Crystal  Functional  Remark  First-neighbor distance to W at the foot of the step [Å]  Bader partial charge at the base of the step [e]  Absolute Hirshfeld spin moment at the foot of the step [Bohr magnetons]
single Ta adatom at a densely packed step edge of W(110)  r2SCAN+rVV10  the slab's magnetism may be an artefact  2.51  0.38  0.00